Compound, Space group, Method, Mass per unit volume [g/cm^3], avg. NN distance rNN [Å], Cell length a [Å], Lattice constant c [Å], Average Ag-site bond length (8 nearest neighbors) [Å]
YAgOSe, P4/nmm, HSE06, 6.636, 2.511, 3.947, 9.371, 2.783